DFT results

O/TiN(100) at a coverage of 8.4 atoms/nm² on the initially bare surface, recoil ejection of O from the surface, 0.71 nm² slab at 0 K, outermost O with 2 bonds to substrate Ti, launched at 11.04 eV along the outward normal, single run by r2SCAN molecular dynamics → force pulling the O back (at 51.16 fs) 0.54 eV/Å, force pulling the O back (at 62.3 fs) 0.26 eV/Å
bare monoclinic HfO2(-111), recoil ejection of O from the surface, kick 50° from the outward normal at a random open azimuth to the O atom, which has 2 O-Hf bonds to the surface and is outermost, 1.31 nm² cell at 0 K, one trajectory after a recoil of 16.11 eV by r2SCAN molecular dynamics → force pulling the O back (at 5.99 fs) 4.92 eV/Å, force pulling the O back (at 13.85 fs) 2.33 eV/Å, force pulling the O back (at 22.92 fs) 1.28 eV/Å, force pulling the O back (at 33.45 fs) 1.02 eV/Å, force pulling the O back (at 45.4 fs) 0.85 eV/Å, force pulling the O back (at 59.94 fs) 0.36 eV/Å